TaWSe3Te in P3m1, -1.5% biaxial strain in the (0001) plane
functional: rev-vdW-DF2
density of states N(E) averaged over approximately EF ± 0.2 eV: 0.672 states/eV per atom

CaPbSe2 in R-3m, rhombohedral
functional: DFT (r2SCAN)
lowest optical-branch frequency at the BZ center (negative for an imaginary mode): 57.64 cm⁻¹
mean κ_lat (T = 300 K): 1.684 W/m·K
phonon thermal conductivity perpendicular to the c-axis at 300 K: 1.652 W/m·K
c-axis lattice thermal conductivity at 300 K: 1.748 W/m·K
average κL at 300 K (isotopically pure): 1.696 W/m·K

Mg3Cu2In in P4/mmm, tetragonal, ε_biax = +1.5% in the (001) plane, all other strains zero
functional: DFT (r2SCAN)
remark: doubtful: the k-mesh, or the interpolation on it, may be too coarse
first-shell In bond distance (max.): 3.256 Å

CaMgYWO6 in Cm
functional: DFT (PBEsol)
formation enthalpy: -2.7 eV/atom

Mg3ZnSe3Te in Cm, monoclinic
functional: DFT (PBEsol)
remark: doubtful
direction-averaged hole mass mh (harmonic mean): 0.428 m_e

Ag4Cu2Ga in I4/mmm, tetragonal
functional: DFT (PBEsol)
lowest optical-branch frequency at the BZ center (negative for an imaginary mode): -51.63 cm⁻¹

BaHSCl in P63mc
functional: r2SCAN+D3(BJ)-ATM
remark: without LO-TO splitting
highest optical phonon frequency at Γ: 2712 cm⁻¹

ScPt2Ga in I-4m2, tetragonal
functional: AM05
density of states N(E) averaged over approximately EF ± 0.2 eV: 0.337 states/eV per atom
mean Fermi velocity ⟨vF⟩: 6.262 10⁵ m/s

CrIr3 in P2/m, monoclinic
functional: DFT (PBEsol)
remark: not the ground state; doubtful: it relaxed to a cell whose proportions differ from the given one's by over 8%
V/N: 13 Å^3/atom

Ca4Sn2SeS7 in Pm, monoclinic
functional: hybrid DFT (HSE06)
calculated bandgap: 1.6 eV

VSiO2 in R-3m, rhombohedral
functional: hybrid DFT (HSE06)
remark: doubtful: the run may have ended in a false, metastable or unconverged electronic or spin state; without LO-TO splitting
highest optical phonon frequency at Γ: 694 cm⁻¹

Be4SO3 in Amm2
functional: DFT (PBEsol)
calculated Eg (direct): 2.844 eV

CsHS in P21/m, +1% biaxial strain in the (010) plane
functional: DFT (r2SCAN)
lattice constant a: 4.928 Å
lattice parameter b: 5.347 Å
lattice constant c: 7.338 Å
D_calc: 2.917 g cm⁻³
nearest-neighbor distance averaged over all atoms: 1.976 Å
shortest center-to-vertex distance in the S coordination polyhedron: 1.344 Å

Zn3CdAs4P4 in P1, triclinic
functional: hybrid DFT (HSE06)
highest phonon frequency at q = 0 for the cell used in the calculation: 392.0 cm⁻¹
enthalpy of mixing ΔH_mix from the I212121 end members CdAsP and ZnAsP: 5.696 meV per atom

ZrPtGa in P63/mmc, +1.5% uniaxial strain along [11-20]
functional: SOGGA
lowest optical-branch frequency at the BZ center (negative for an imaginary mode): 72.74 cm⁻¹

Sc3In3GaN7 in R3m
functional: DFT (PBEsol)
remark: doubtful
mean high-frequency relative permittivity: 10.23
direction-averaged n(0): 3.199

MgSnHg2S4 in Cm, monoclinic
functional: DFT (r2SCAN)
V/N: 24 Å^3/atom

ordered Ge0.5Si0.5C in R3m, rhombohedral, shear strain of +2.4% between the [1-100] and [0001] directions
functional: DFT (r2SCAN)
calculated bandgap: 0.4 eV

La2Ag3AuSi4 in C222, at 1.5 GPa
functional: r2SCAN+SOC
density of states N(E) averaged over approximately EF ± 0.2 eV: 0.237 states/eV per atom

Sr2PtCu3 in R-3m, on the lattice of Sr2PtPd3
functional: DFT (r2SCAN)
c-axis resistivity–mean free path product: 16.87 10⁻¹⁶ Ω m²

AlB3Sb3As in Pm
functional: DFT (PBEsol)
density of states N(E) averaged over approximately EF ± 0.4 eV: 0.131 states/eV per atom

NiAgCu3 in R3m
functional: EAM (force field)
remark: without LO-TO splitting
highest optical phonon frequency at Γ: 258 cm⁻¹

kesterite-type Cu2ZnGeTe4, ε_[100] = +2%, uniaxial
functional: DFT-LDA
lowest optical-branch frequency at the BZ center (negative for an imaginary mode): 55.28 cm⁻¹

Ti3Pd5 in P4/mmm, +3% biaxial strain in the (001) plane
functional: DFT (r2SCAN)
V/N: 16 Å^3/atom